Computed values

Formula	Symmetry	Functional	Result
Co3Pd	P63/mmc	r2SCAN meta-GGA	colour CIELAB (L*) 87; colour CIELAB (a*) -1; colour CIELAB (b*) 2; colour CIELAB (C*) 2
Sr3Pd2Au9	Immm	r2SCAN meta-GGA	nearest neighbours (Au–Au) 2.73 Å; nearest neighbours (Pd–Au) 2.81 Å; nearest neighbours (Sr–Pd) 3.15 Å; nearest neighbours (Sr–Au) 3.24 Å
Sc2Ti3Zn2	R3m	r2SCAN meta-GGA	nearest neighbours (Ti–Zn) 2.57 Å; nearest neighbours (Ti–Ti) 2.67 Å; nearest neighbours (Sc–Zn) 2.77 Å
La2Rh4SnSb3	P-4m2	r2SCAN meta-GGA	magnetisation 0.044 T; spin polarisation at Fermi level 9 %